{"compound": "monoclinic Co2O(AsO4)", "space_group": "No. 15", "method": "r²SCAN+U", "density [g/cm³]": 4.97, "states at Fermi level [per eV per atom]": 0.016}
{"compound": "orthorhombic MoO2F2", "space_group": "No. 42", "method": "r²SCAN+D4", "density [g/cm³]": 4.27, "energy above competing phases [meV/atom]": -29, "experiment": "MoO2F2 (phase not stated): density = 3.5 g/cm³"}
{"compound": "rhombohedral GdHCl", "space_group": "No. 166", "method": "r²SCAN+rVV10", "density [g/cm³]": 5.63, "energy above competing phases [meV/atom]": -63, "cohesive energy [eV/atom]": 4.30, "states at Fermi level [per eV per atom]": 0.13}
{"compound": "ClF5", "space_group": "I4", "method": "r2SCAN", "density [g/cm³]": 2.48, "energy above competing phases [meV/atom]": 5, "cohesive energy [eV/atom]": 1.61}
{"compound": "tetragonal LiNdPb6", "space_group": "No. 123", "method": "r2SCAN", "density [g/cm³]": 10.10, "energy above competing phases [meV/atom]": 3, "states at Fermi level [per eV per atom]": 0.33}
{"compound": "tetragonal BaFeNiAs2", "space_group": "No. 119", "system": "non-spin-polarized", "method": "r2SCAN", "density [g/cm³]": 6.82, "cohesive energy [eV/atom]": 3.99, "states at Fermi level [per eV per atom]": 1.089}
{"compound": "orthorhombic Cs2V2HF5", "space_group": "No. 38", "method": "r²SCAN+U", "density [g/cm³]": 4.24}
{"compound": "monoclinic Cs3Co2O5", "space_group": "No. 5", "method": "r²SCAN+U", "density [g/cm³]": 4.62}
{"compound": "monoclinic CrVO4", "space_group": "No. 9", "method": "r²SCAN+U", "density [g/cm³]": 4.61}
{"compound": "TlCu2VS4", "space_group": "P2", "method": "r2SCAN", "density [g/cm³]": 4.41, "energy above competing phases [meV/atom]": 0, "cohesive energy [eV/atom]": 4.02}
{"compound": "triclinic BiBeCl5", "space_group": "No. 2", "method": "r²SCAN+rVV10", "density [g/cm³]": 3.78, "energy above competing phases [meV/atom]": 1, "cohesive energy [eV/atom]": 3.28}
{"compound": "tetragonal LaRh2B", "space_group": "No. 129", "system": "non-spin-polarized", "method": "r2SCAN", "density [g/cm³]": 8.52, "cohesive energy [eV/atom]": 5.91, "states at Fermi level [per eV per atom]": 0.20}